First-principles data

Ti5ZnGa2 (I4/mmm) / MACE-MPA-0 (machine-learned potential) / frequency of the lowest Γ-point optical mode (negative values denote imaginary frequencies) 114.6 cm-1
Ga2AlB2As5 (R3m) / PET-OMAD-S (machine-learned potential) / frequency of the lowest Γ-point optical mode (negative values denote imaginary frequencies) 46.22 cm-1
Au5CuBi4 (I4) / PBEsol / frequency of the lowest Γ-point optical mode (negative values denote imaginary frequencies) 37.35 cm-1
Ir2InGa (P4/mmm) / PBEsol / frequency of the lowest Γ-point optical mode (negative values denote imaginary frequencies) 66.94 cm-1
Hf2Co2Au (P4/mbm) / PET-OMat-S (machine-learned potential) / frequency of the lowest Γ-point optical mode (negative values denote imaginary frequencies) 69.66 cm-1
Ti3WRu2 (P4/mmm) / PET-OMAD-S (machine-learned potential) / frequency of the lowest Γ-point optical mode (negative values denote imaginary frequencies) 96.16 cm-1
CrPt3 (P63/mmc) / PBEsol / frequency of the lowest Γ-point optical mode (negative values denote imaginary frequencies) 57.05 cm-1
Y2RuFe3 (P63/mmc) / PBEsol / frequency of the lowest Γ-point optical mode (negative values denote imaginary frequencies) 82.94 cm-1
Rh4Zn3Sb (I4/mmm) / PET-OMAD-S (machine-learned potential) / frequency of the lowest Γ-point optical mode (negative values denote imaginary frequencies) 117.9 cm-1
YHOSe (P21/m) / PBEsol / frequency of the lowest Γ-point optical mode (negative values denote imaginary frequencies) 92.21 cm-1
InGa3N2Sb2 (Cm) / MACE-MPA-0 (machine-learned potential) / frequency of the lowest Γ-point optical mode (negative values denote imaginary frequencies) 42.42 cm-1
Ru2CoAg (P3m1) / PBEsol / frequency of the lowest Γ-point optical mode (negative values denote imaginary frequencies) 69.76 cm-1
AlNbO4 (P2/c) / PBEsol / frequency of the lowest Γ-point optical mode (negative values denote imaginary frequencies) 152.5 cm-1
TaPt4 (I4/m) / PBEsol / frequency of the lowest Γ-point optical mode (negative values denote imaginary frequencies) 101.2 cm-1
ZrPtPd2 (Cmcm) / PET-MAD-S 1.6 (machine-learned potential) / frequency of the lowest Γ-point optical mode (negative values denote imaginary frequencies) 86.74 cm-1
TiPdZn2 (F-43m) / PBEsol / frequency of the lowest Γ-point optical mode (negative values denote imaginary frequencies) 132.9 cm-1
Ti3Cu4Al2 (P-3m1) / SevenNet-l3i5 (machine-learned potential) / frequency of the lowest Γ-point optical mode (negative values denote imaginary frequencies) 85.23 cm-1
Sn2AsTe (R3m) / PBEsol / frequency of the lowest Γ-point optical mode (negative values denote imaginary frequencies) 71.12 cm-1
SrCaAuZn (Amm2) / PBEsol / frequency of the lowest Γ-point optical mode (negative values denote imaginary frequencies) 79.72 cm-1
Ta2Ni5 (Ibam) / EAM (force field) / frequency of the lowest Γ-point optical mode (negative values denote imaginary frequencies) -40.54 cm-1
Fe2NiTe2 (Ibam) / rVV10 / frequency of the lowest Γ-point optical mode (negative values denote imaginary frequencies) 60.02 cm-1
Fe2Al (P-3m1) / LDA / frequency of the lowest Γ-point optical mode (negative values denote imaginary frequencies) 199.8 cm-1
In2SiS2Se (P-1) / rVV10 / frequency of the lowest Γ-point optical mode (negative values denote imaginary frequencies) 34.66 cm-1
Au6CuSn12 (R-3) / PBEsol / frequency of the lowest Γ-point optical mode (negative values denote imaginary frequencies) 41.43 cm-1
Rb2OsF6 (Fm-3m) / PBEsol / frequency of the lowest Γ-point optical mode (negative values denote imaginary frequencies) 33.90 cm-1
Sc6PdSi2 (P-62m) / PBEsol / frequency of the lowest Γ-point optical mode (negative values denote imaginary frequencies) 67.97 cm-1
Hf3Zr3GaSb2 (P-62m) / PET-OMAD-S (machine-learned potential) / frequency of the lowest Γ-point optical mode (negative values denote imaginary frequencies) 76.09 cm-1
Ca2RuRhO6 (C2/m) / PBEsol / frequency of the lowest Γ-point optical mode (negative values denote imaginary frequencies) 86.90 cm-1
Ti6CoSe2 (P-62m) / SevenNet-l3i5 (machine-learned potential) / frequency of the lowest Γ-point optical mode (negative values denote imaginary frequencies) 78.35 cm-1
Ba3In2As4 (C2/m) / PBEsol / frequency of the lowest Γ-point optical mode (negative values denote imaginary frequencies) 42.79 cm-1
Rb2Se5 (C2/m) / PET-OMat-S+D3(BJ) (machine-learned potential) / frequency of the lowest Γ-point optical mode (negative values denote imaginary frequencies) 49.00 cm-1
CsThS2F (P21/m) / PBEsol / frequency of the lowest Γ-point optical mode (negative values denote imaginary frequencies) 26.41 cm-1